DFT results

formula; space group; functional; net magnetization [μB/atom]
Yb2Ni12P7; P-6, #174; GGA-PBE; 0.00